crystal	symmetry	case	functional	remark	result
NaAgClBr	No. 160	neutral antisite bromine on the silver sublattice, 28-atom host supercell	DFT-PBEsol	-	computed widest gap near the Fermi level 1.391 eV; computed gap between filled and empty levels 1.391 eV
Zr2As3P	Pm	neutral P vacancy (7-fold site), 24-atom cell, from the pure elements	DFT-PBE	-	defect formation energy 2.48 eV
GeSnSTe(11-20) surface	No. 160	4.2 Å thick	DFT-PBE	-	computed smallest direct gap 1.413 eV
PTeAsSe₂	No. 8	two-dimensional (2D) nanosheet, number of layers: 1	HSE06@PBE	doubtful: the k-points may have missed a band edge, or a crossing of bands	computed band gap 0.63 eV